compound  space group  case  method  result
Mg₂RuGe  P6₃/mmc  -  DFT (PBEsol)  intrinsic (phonon-limited) resistivity along the easy transport direction at 300 K 25.73 μΩ·cm; resistivity anisotropy ρ_max/ρ_min 2.06; phonon contribution to the electrical resistivity at 77 K (Ziman formula) 5.86 μΩ·cm; phonon-limited temperature coefficient of resistivity α (300 K) 0.353 % per K; τ_Drude(300 K) 6.6 fs; plasma frequency (PBEsol) 4.88 eV
ZnTi₃N₂  P6₃/mmc  -  DFT (r2SCAN)  intrinsic (phonon-limited) resistivity along the easy transport direction at 300 K 47.68 μΩ·cm
Sc₃ZnC  Imma  -  DFT (r2SCAN)  intrinsic (phonon-limited) resistivity along the easy transport direction at 300 K 137.63 μΩ·cm
Zr5Te4  I4/m  -  DFT (PBEsol)  intrinsic (phonon-limited) resistivity along the easy transport direction at 300 K 67.44 μΩ·cm; resistivity anisotropy ρ_max/ρ_min 1.01; phonon contribution to the electrical resistivity at 77 K (Ziman formula) 11.19 μΩ·cm; phonon-limited temperature coefficient of resistivity α (300 K) 0.358 % per K; τ_Drude(300 K) 11.5 fs; plasma frequency (PBEsol) 2.51 eV
CaSc4O6  C2/m  spin-orbit: if heavy  DFT (r2SCAN)  intrinsic (phonon-limited) resistivity along the easy transport direction at 300 K 30.34 μΩ·cm; resistivity anisotropy ρ_max/ρ_min 1.41; electrical resistivity due to phonon scattering at 77 K in the Ziman approximation, using r2SCAN with any correction for spin-orbit interaction 1.92 μΩ·cm; temperature coefficient of the phonon-limited resistivity at 300 K (r2SCAN, with any spin-orbit correction) 0.449 % per K; electron Drude lifetime τD at T = 300 K from r2SCAN, with spin–orbit correction if any 8.2 fs; plasma frequency (r2SCAN, with any SOC correction) 3.98 eV
La2Cu2Ga  Immm  -  DFT (r2SCAN)  intrinsic (phonon-limited) resistivity along the easy transport direction at 300 K 128.48 μΩ·cm
CaScPd2  P4/mmm  -  DFT (PBEsol)  intrinsic (phonon-limited) resistivity along the easy transport direction at 300 K 8.53 μΩ·cm; resistivity anisotropy ρ_max/ρ_min 1.04; phonon contribution to the electrical resistivity at 77 K (Ziman formula) 1.71 μΩ·cm; phonon-limited temperature coefficient of resistivity α (300 K) 0.350 % per K; τ_Drude(300 K) 18.3 fs; plasma frequency (PBEsol) 5.53 eV
TaSe  R-3m  -  DFT (PBEsol)  intrinsic (phonon-limited) resistivity along the easy transport direction at 300 K 63.62 μΩ·cm; resistivity anisotropy ρ_max/ρ_min 11.30; phonon contribution to the electrical resistivity at 77 K (Ziman formula) 16.28 μΩ·cm; phonon-limited temperature coefficient of resistivity α (300 K) 0.355 % per K; τ_Drude(300 K) 11.1 fs; plasma frequency (PBEsol) 2.20 eV